Computed values

PtYSb in F-43m, No. 216 / r2SCAN meta-GGA / relative total energy ΔE of the ZrBeSi-type polymorph 166 meV/atom
CePtBi in F-43m / r2SCAN meta-GGA / relative total energy ΔE of the ZrBeSi-type polymorph 139 meV/atom
half-Heusler ZrPdGe in F-43m / r2SCAN meta-GGA / relative total energy ΔE of the ZrBeSi-type polymorph 83 meV/atom
half-Heusler SnNiZr in F-43m, No. 216 / r2SCAN meta-GGA / relative total energy ΔE of the ZrBeSi-type polymorph 257 meV/atom
PtCeSb in F-43m, No. 216 / r2SCAN meta-GGA / relative total energy ΔE of the ZrBeSi-type polymorph 4 meV/atom
RhScTe in F-43m, No. 216 / r2SCAN meta-GGA / relative total energy ΔE of the ZrBeSi-type polymorph 343 meV/atom
PbPtZr in F-43m, No. 216 / r2SCAN meta-GGA / relative total energy ΔE of the ZrBeSi-type polymorph 319 meV/atom
RhLaTe in F-43m, No. 216 / r2SCAN meta-GGA / relative total energy ΔE of the ZrBeSi-type polymorph -5 meV/atom